* wurtzite aluminum nitride, platinum interstitial, in the most stable geometry along its diffusion pathway: r2SCAN meta-GGA (remark: not checked against measurements) V_rel (q = 0) 19.7 Å3